{"formula": "reduced-density amorphous InGaZnO₄ (ρ = 4.75 g cm⁻³)", "case": "In atom (bonded to 5 O; 3.90 Å from the defect) at an O vacancy holding one H (charge -1; as H on metal; the missing O was bonded to 2 In and 1 Ga; nearest metals Ga at 1.9 Å, In at 2.0 Å, In at 2.2 Å, Zn at 3.3 Å and Zn at 3.4 Å)", "xc": "LAK on r2SCAN geometries", "remark": "such values missed their lab check, which had only other elements; a learned potential made the glass; the structure isn't a minimum in HSE06; metals trap two of the electrons, and in HSE06 such forms are almost never as stable as charge +1", "C_Q(¹¹⁵In) [MHz]": -245}
{"formula": "amorphous mixed oxide of indium, gallium and zinc in the atomic proportions 5:1:3", "case": "In atom (bonded to 6 O; 3.72 Å from the defect) at interstitial H (charge -1; as H on metal; nearest metals In at 1.9 Å, In at 1.9 Å, In at 2.5 Å, In at 2.8 Å and Zn at 3.3 Å)", "xc": "r²SCAN", "remark": "such values missed their lab check, which had only other elements; a learned potential made the glass; usually not the lowest form at this charge", "C_Q(¹¹⁵In) [MHz]": -97, "electric field gradient asymmetry parameter": 0.78}
{"formula": "indium gallium oxide (amorphous, 1 In per 1 Ga)", "case": "In atom (bonded to 5 O; 3.34 Å from the defect) at interstitial H (charge -1; as a hydroxyl; nearest metals In at 2.7 Å, In at 2.7 Å, Ga at 2.9 Å, In at 3.0 Å and In at 3.0 Å)", "xc": "HSE06 on r2SCAN geometries", "remark": "such values missed their lab check, which had only other elements; a learned potential made the glass; metals trap two of the electrons, and in HSE06 such forms are almost never as stable as charge +1", "C_Q(¹¹⁵In) [MHz]": 145}
{"formula": "amorphous In-Ga-Zn oxide (In:Ga:Zn = 3:1:2)", "case": "In atom (bonded to 5 O; 3.86 Å from the defect) at interstitial H (charge +1; as a hydroxyl; nearest metals In at 2.6 Å, In at 2.7 Å, Ga at 2.9 Å, In at 3.0 Å and Ga at 3.1 Å)", "xc": "r²SCAN", "remark": "such values missed their lab check, which had only other elements; a learned potential made the glass", "C_Q(¹¹⁵In) [MHz]": -138, "electric field gradient asymmetry parameter": 0.28}
{"formula": "amorphous In-Ga-Zn oxide (In:Ga:Zn = 2:1:1)", "case": "In atom (bonded to 5 O; to 6 O without the defect; 2.78 Å from the defect) at interstitial H (charge -1; as H on metal; nearest metals In at 1.8 Å, Zn at 2.0 Å, In at 2.8 Å, In at 2.9 Å and Ga at 2.9 Å)", "xc": "HSE06 on r2SCAN geometries", "remark": "such values missed their lab check, which had only other elements; a learned potential made the glass; usually not the lowest form at this charge", "C_Q(¹¹⁵In) [MHz]": 191}
{"formula": "amorphous mixed oxide of indium, gallium and zinc in the atomic proportions 4:1:1", "case": "In atom (bonded to 6 O; 2.83 Å from the defect) at an O vacancy holding two H (charge +2; as one H on metal and a hydroxyl; the missing O was bonded to 2 In, 1 Ga and 1 Zn; nearest metals In at 1.6 Å, Ga at 2.4 Å, In at 2.5 Å, Zn at 2.8 Å and In at 3.7 Å)", "xc": "r²SCAN", "remark": "such values missed their lab check, which had only other elements; a learned potential made the glass", "C_Q(¹¹⁵In) [MHz]": 178, "electric field gradient asymmetry parameter": 0.80}
{"formula": "non-crystalline In₂O₃", "case": "In atom (bonded to 6 O and 1 H; to 6 O without the defect; 2.02 Å from the defect) at interstitial H (charge -1; as H on metal; nearest metals In at 1.8 Å, In at 2.0 Å, In at 2.2 Å, In at 3.0 Å and In at 3.4 Å)", "xc": "HSE06 on r2SCAN geometries", "remark": "such values missed their lab check, which had only other elements; a learned potential made the glass; usually not the lowest form at this charge; includes a lasting rearrangement of the glass", "C_Q(¹¹⁵In) [MHz]": -263}
{"formula": "amorphous mixed oxide of indium, gallium and zinc in the atomic proportions 5:1:6", "case": "In atom (bonded to 4 O; to 6 O without the defect; 2.60 Å from the defect) at an O vacancy (charge 0; the missing O was bonded to 4 In; nearest metals In at 1.5 Å, In at 2.1 Å, In at 2.2 Å, In at 2.6 Å and Zn at 3.7 Å)", "xc": "r²SCAN", "remark": "such values missed their lab check, which had only other elements; a learned potential made the glass", "C_Q(¹¹⁵In) [MHz]": 393, "electric field gradient asymmetry parameter": 0.48}
{"formula": "amorphous In-Ga oxide (In:Ga = 3:1)", "case": "In atom (bonded to 4 O; 3.72 Å from the defect) at interstitial H (charge -1; as H on metal; nearest metals In at 1.9 Å, In at 2.0 Å, In at 3.2 Å, In at 3.4 Å and In at 3.5 Å)", "xc": "LAK on r2SCAN geometries", "remark": "such values missed their lab check, which had only other elements; a learned potential made the glass; usually not the lowest form at this charge", "C_Q(¹¹⁵In) [MHz]": -344}
{"formula": "amorphous mixed oxide of indium, gallium and zinc in the atomic proportions 4:2:3", "case": "In atom (bonded to 6 O; 3.93 Å from the defect) at an O vacancy (charge +2; the missing O was bonded to 2 In, 1 Ga and 1 Zn; nearest metals Zn at 2.0 Å, In at 2.2 Å, Ga at 2.3 Å, In at 2.6 Å and Zn at 3.1 Å)", "xc": "LAK on r2SCAN geometries", "remark": "such values missed their lab check, which had only other elements; a learned potential made the glass", "C_Q(¹¹⁵In) [MHz]": -178}
{"formula": "amorphous In-Zn oxide (In:Zn = 1:1)", "case": "In atom (bonded to 5 O; to 6 O without the defect; 2.44 Å from the defect) at an O vacancy holding one H (charge +1; as H on metal; the missing O was bonded to 1 In and 3 Zn; nearest metals Zn at 1.9 Å, Zn at 2.0 Å, Zn at 2.2 Å, In at 2.4 Å and Zn at 3.0 Å)", "xc": "LAK on r2SCAN geometries", "remark": "such values missed their lab check, which had only other elements; a learned potential made the glass", "C_Q(¹¹⁵In) [MHz]": 189}
{"formula": "amorphous mixed oxide of indium, gallium and zinc in the atomic proportions 3:1:1", "case": "In atom (with a share of the trapped electrons; neighbours O at 2.06, 2.27, 2.27 and 2.65 Å; nearest metal Ga at 2.91 Å; 3.59 Å from the defect) at interstitial H (charge -1; as a hydroxyl; nearest metals Ga at 2.4 Å, Zn at 2.7 Å, Ga at 2.8 Å, Zn at 2.8 Å and Zn at 3.0 Å)", "xc": "r²SCAN", "remark": "such values missed their lab check, which had only other elements; a learned potential made the glass; it may ionize in a larger cell; metals trap two of the electrons, and in HSE06 such forms are almost never as stable as charge +1; includes a lasting rearrangement of the glass", "C_Q(¹¹⁵In) [MHz]": -393, "electric field gradient asymmetry parameter": 0.26}
{"formula": "amorphous mixed oxide of indium, gallium and zinc in the atomic proportions 10:1:1", "case": "In atom (bonded to 4 O; to 5 O without the defect; 2.71 Å from the defect) at an O vacancy (charge +2; the missing O was bonded to 3 In and 1 Zn; nearest metals Zn at 2.3 Å, In at 2.3 Å, In at 2.4 Å, In at 2.7 Å and Zn at 3.1 Å)", "xc": "HSE06 on r2SCAN geometries", "remark": "such values missed their lab check, which had only other elements; a learned potential made the glass", "C_Q(¹¹⁵In) [MHz]": 284}
{"formula": "amorphous mixed oxide of indium, gallium and zinc in the atomic proportions 1:1:2", "case": "In atom (bonded to 6 O; 3.42 Å from the defect) at an O vacancy holding two H (charge 0; as two H on metals; the missing O was bonded to 3 In and 1 Zn; nearest metals In at 2.1 Å, Zn at 2.3 Å, In at 2.5 Å, In at 2.6 Å and Zn at 3.4 Å)", "xc": "LAK on r2SCAN geometries", "remark": "such values missed their lab check, which had only other elements; a learned potential made the glass; includes a lasting rearrangement of the glass", "C_Q(¹¹⁵In) [MHz]": 169}